Cr2S3 (P-1)
functional: DFT-r2SCAN
E<sub>form</sub>: -1.03 eV/atom
measured: Cr2S3 (phase not stated): formation enthalpy = -110 kcal/mol (298 K)

monoclinic Sr<sub>2</sub>Cu(PO<sub>4</sub>)<sub>2</sub> (No. 12)
functional: DFT-r2SCAN
average QTAIM atomic volume of Sr: 17.1 Å³
average QTAIM atomic volume of Cu: 13.4 Å³
average QTAIM atomic volume of P: 2.8 Å³
average QTAIM atomic volume of O: 15.8 Å³

tetragonal NiRhAl<sub>2</sub> (No. 123)
functional: DFT-r2SCAN
imaginary dielectric function ε<sub>2</sub> (interband only) at 0.5 eV: 41
imaginary dielectric function ε<sub>2</sub> (interband only) at 0.75 eV: 34
imaginary dielectric function ε<sub>2</sub> (interband only) at 1 eV: 31
imaginary dielectric function ε<sub>2</sub> (interband only) at 1.25 eV: 22
imaginary dielectric function ε<sub>2</sub> (interband only) at 1.5 eV: 16
imaginary dielectric function ε<sub>2</sub> (interband only) at 2 eV: 10

La14ScSn (P4/mmm)
functional: DFT-r2SCAN
5d-projected electron count per La site in the occupied bands: 2.3
occupied La 5d band centre relative to E<sub>F</sub>: -0.94 eV
4f-projected electron count per La site in the occupied bands: 0.1
occupied La 4f band centre relative to E<sub>F</sub>: -0.62 eV
3d-projected electron count per Sc site in the occupied bands: 1.5
occupied Sc 3d band centre relative to E<sub>F</sub>: -0.67 eV

CaIn4Sn (Cmcm)
functional: DFT-r2SCAN
bulk elastic modulus: 42 GPa

trigonal CsYPuBr<sub>6</sub> (No. 163)
functional: r²SCAN+U
5p-projected electron count per Cs site in the occupied bands: 6.0
DOS-weighted average of E − E<sub>VBM</sub> over occupied Cs 5p states: -10.40 eV
4d-projected electron count per Y site in the occupied bands: 1.5
DOS-weighted average of E − E<sub>VBM</sub> over occupied Y 4d states: -5.44 eV
6d-projected electron count per Pu site in the occupied bands: 1.0
DOS-weighted average of E − E<sub>VBM</sub> over occupied Pu 6d states: -5.24 eV

monoclinic FePt<sub>4</sub> (No. 5)
functional: DFT-r2SCAN
magnetization: 0.76 T
spin polarization at E<sub>F</sub>: -34 %

Na2AsTe2 (P212121)
functional: DFT-HSE06
computed VBM–CBM gap: 1.72 eV

monoclinic Na<sub>3</sub>Sc(PO<sub>4</sub>)<sub>2</sub> (No. 12)
functional: r²SCAN+SOC
valence-band spin splitting Δ<sub>v</sub>: 0.00 meV
valence-band spin-splitting strength α<sub>v</sub>: 0.00 eV Å
spin-orbit-induced spin splitting in the conduction band: 0.00 meV
spin-splitting parameter α of the conduction band: 0.00 eV Å

hexagonal Nb<sub>3</sub>GaC<sub>2</sub> (No. 194)
functional: DFT-r2SCAN
volume per atom: 13.3 Å³/atom

monoclinic Mg<sub>3</sub>CrBr<sub>8</sub> (No. 12)
functional: r²SCAN+U+rVV10
total magnetic moment per atom: 0.00 Bohr magnetons per atom

Zr2CBi2 (R-3m)
functional: r²SCAN+rVV10
EFG asymmetry (Bi): 0.00
unsigned quadrupole coupling constant (QCC) of Bi: 907 MHz
frequency of the uppermost Bi NQR line: 151 MHz

orthorhombic InAlCl<sub>4</sub> (No. 62)
functional: r²SCAN+SOC
E<sub>g</sub> (r2SCAN+SOC): 4.26 eV

TiAlEu<sub>2</sub>O<sub>6</sub> (P2<sub>1</sub>/c, no. 14)
functional: DFT-r2SCAN
product of resistivity and electron mean free path along the least favourable axis: 219 ×10⁻¹⁶ Ω m²
degree of spin polarization of the current: 100 %

monoclinic FrNaSO<sub>4</sub> (No. 11)
functional: DFT-r2SCAN
electron effective mass m<sub>n</sub>* (density of states): 0.45 m_0
effective density of states in the conduction band at room temperature: 7.6e+18 cm⁻³
gap to the next-higher conduction band: 1.33 eV
hole mass: 12 m_0
hole DOS effective mass: 16 m_0
300 K effective density of valence-band states N<sub>V</sub>: 1.5e+21 cm⁻³

rhombohedral K<sub>2</sub>Mn<sub>3</sub>(HPO<sub>3</sub>)<sub>4</sub> (No. 166)
functional: r²SCAN+U
11 component of the elastic stiffness tensor in Voigt notation: 164 GPa
12 component of the elastic stiffness tensor in Voigt notation: 70.3 GPa
13 component of the elastic stiffness tensor in Voigt notation: 39.4 GPa
33 component of the elastic stiffness tensor in Voigt notation: 77.0 GPa
44 component of the elastic stiffness tensor in Voigt notation: 16.3 GPa
14 component of the elastic stiffness tensor in Voigt notation: -0.7 GPa